First-principles data

At the r²SCAN level, a Zn atom (bonded to 4 O; 3.83 Å from the defect) at an O vacancy (charge +2; the missing O was bonded to 2 In and 2 Zn; nearest metals Zn at 2.0 Å, Zn at 2.4 Å, In at 2.4 Å, In at 2.7 Å and Zn at 3.0 Å) in amorphous multicomponent oxide with In, Ga and Zn cations in a mole ratio of 5:1:6 (remark: not checked against measurements; a learned potential made the glass; without the cell's charged background, about 0.2 eV higher per unit of positive charge; with the core hole its sign may differ) shows a Zn 1s BE shift (initial state only) vs. mean Zn BE of the defect-free film of 0.08 eV and a Zn 1s BE shift (initial state only, same atom, defective minus pristine) of 0.27 eV.

According to LAK + Landauer transport, Cu at the Σ7 (21-30)[0001] symmetric tilt grain boundary in hcp Ru (substituting for Ru, 3.28 solute atoms per nm²) (remark: the same calculation in r2SCAN missed its lab check on pure metals' clean boundaries; the solute changed the boundary's structure; may not be converged) has an excess specific resistance relative to the clean boundary of 0.029 fΩ m², a resistance–area product (RA) of 0.608 fΩ m², a R̄ of 47.1 % and a Landauer–Büttiker conductance per unit area of 0.7750 ×10¹⁵ S/m².

According to rev-vdW-DF2, an adatom of O on free-standing monolayer GaSe has a ground-state charge for electron chemical potential at midgap of 0.00 e.

According to TASK, H interstitial near SiO2 on polar-face 4H-SiC (4.7 Å into the 4H-SiC from interface 2, the C face, (000-1), of 4H-SiC against SiO2, bonded to 1 C + 1 Si at charge +1, bonded to 3 Si at charge -1) (remark: one site in one model; the same calculation in HSE06 missed its lab check) has an E(+1/-1) − E_V in terms of the 4H-SiC valence band edge of 1.49 eV.

At the binary-encounter-Bethe (BEB) theory on Hartree-Fock orbitals with an ωB97M-V threshold level, gaseous Mo(CO)3 (name: tricarbonylmolybdenum) (remark: not checked against measurements; Hartree-Fock's electronic state may differ from DFT's) shows a total electron-impact ionization cross section Q_ion(10 eV) of 0.839 Å², a total electron-impact ionization cross section Q_ion(12 eV) of 1.79 Å², a total electron-impact ionization cross section Q_ion(15 eV) of 2.98 Å², a total electron-impact ionization cross section Q_ion(20 eV) of 5.31 Å², a total electron-impact ionization cross section Q_ion(30 eV) of 9.38 Å² and a total electron-impact ionization cross section Q_ion(50 eV) of 12.9 Å².

At the PBE0-D3(BJ)/SMD//B3LYP-D4 with 12 explicit outer waters level, Cl⁻ substitution at [Pt(OH)6]²⁻ in water (consuming H⁺ and giving [PtCl(OH)5]²⁻ + H2O) (remark: not checked against measurements, and ωB97M-V/SMD's mean absolute error on binding constants is 1.8 log units) shows a log K at 25 °C of 5.5.

According to HSE06-D3(BJ)//r2SCAN+rVV10, the etch step (*N)2Si(OH)2 + H2O(g) → (*N)Si(OH)3 + *NH (H2O breaking the Si-N back bond; once the site has reacted with 1 H2O) on amorphous Si3N4 substrate covered with NH2 at 4.3 per nm² and NH at 4.3 per nm² (Si center, neighbors before reaction O (1.63 Å), O (1.66 Å), N (1.75 Å) and N (1.79 Å), scission of the 1.75 Å bond, 1.16 nm² cell) (remark: not checked against measurements; one patch of a glass that a learned potential made; one site of one small amorphous model; the surface is metastable, as it has a lower form) has a reactant adsorption energy (negative if bound) of -0.57 eV and a ΔE_r for the best of the sites examined (separated reactants to product) of -1.15 eV.

According to r2SCAN-D4//ωB97X-D3(BJ), the gas-phase dissociation InF2(OH) → InF(OH) + F (remark: not checked against measurements) has a bond dissociation energy (BDE) at 0 K of 4.36 eV.

At the ωB97M-V//ωB97X-D3(BJ) level, the dipolar dissociation (DD) channel e⁻ + TeO(OH) → [OH]⁻ + [TeO]⁺ + e⁻ (gas phase) (remark: not checked against measurements) shows a thermodynamic energy threshold E_thr at 0 K of 10.36 eV.

According to r²SCAN, N_{S}-N_{S} in 2H-WS2 (2H polytype, at the measured lattice, charge 0, atom: N with 3 W at 2.01 to 2.02 Å, part of the defect) has a ground-state q_Bader(N) of -1.21 e.

According to transition-state theory on r2SCAN+rVV10, isopropoxodimethylaluminium adsorbed on a full inhibitor layer of acetic acid (bound by AcOH + OH* → C2H3O2* + H2O; 5.4 per nm²), less one molecule per cell, on a-Al2O3 (7.2 OH/nm²) (cell footprint 1.11 nm², gas pressure set to 10 Pa) (remark: not checked against measurements; one patch of a glass that a learned potential made; the reference layer relaxed to a lower form; the slab has a lower form; with estimated vibrations) has a log10 θ_mol,eq (fractional, non-reactive) at 250 °C of -1.3.

According to r2SCAN+rVV10, the reaction Si-C + H2 → Si-H + H-C of one molecule with one Si-C bond in amorphous silicon oxycarbide with 9% C and no H (modelled as Si42C10O64) (at one 1.92 Å bond picked as typical, with the attacked Si bonded to 2 O and 2 C, and the leaving C to 4 Si at angles of 100°, 110° and 113° to the bond) (remark: this method missed its lab check on reaction energies; the glass is a bond-switching model) has a reaction energy relative to the gas-phase molecule and the pristine glass (negative = exothermic) of 1.14 eV.